We ran rev-vdW-DF2 on the transition state for diffusion of H into the Si-terminated TaSi2(10-12) surface (the most weakly bound atom of an adsorbed layer of 9.8 H atoms/nm² (10 per cell), with the others left on the surface, between its most stable site on the surface and that up to 2.15 Å deep) and found that its largest displacement of a host atom (in the cell, from all its H atoms together) is 0.53 Å and its strain energy of the host lattice (in the cell, from all its H atoms together) is 1.39 eV.
We ran rev-vdW-DF2 on F adsorbed on Al/Ni-terminated NiAl(110) (F coverage 5.7 atoms/nm² (4 per cell), most weakly bound adatom at its most stable site, the rest staying adsorbed) and found that its largest displacement of a host atom (in the cell, from all its F atoms together) is 0.32 Å and its strain energy of the host lattice (in the cell, from all its F atoms together) is 1.00 eV.
When atomic fluorine occupying a subsurface interstice of the stepped Ir(211) facet (F areal density 1.4 nm⁻², energetically preferred site in the top 2.15 Å of the solid) is calculated with rev-vdW-DF2 (remark: a host atom moved far off its site; metastable, as a structure with a displaced host atom lies lower), the largest displacement of a host atom is 1.48 Å and the strain energy of the host lattice is 2.05 eV.
When B* on Sc-terminated ScSi(010) (c < a < b axes, B loading 1.7 atoms/nm², energetically preferred site) is calculated with rev-vdW-DF2, the largest displacement of a host atom is 0.43 Å and the strain energy of the host lattice is 1.24 eV.